{"formula": "tetragonal Ti3SnS8", "sg": "P-4m2", "xc": "SevenNet-0 (machine-learned potential)", "cell volume per atom [Å³ per atom]": 19}